Computed values

| compound | system | method | remark | reaction energy per added molecule (from 4 to 4.7 per nm²) [eV] | reaction energy per added molecule (from 4.7 to 5.4 per nm²) [eV] | reaction energy per added molecule (from 5.4 to 6.1 per nm²) [eV] |
|---|---|---|---|---|---|---|
| clean Cu(111) | inhibitor layer of butyltrihydroxysilane (bound by Si(nBu)(OH)3 → SiC4H11O3* + ½ H2), 1.48 nm² cell | optB88-vdW//r²SCAN+rVV10 | r2SCAN+rVV10 missed its lab check on layers' densities and losses | -1.54 | -1.02 | 3.01 |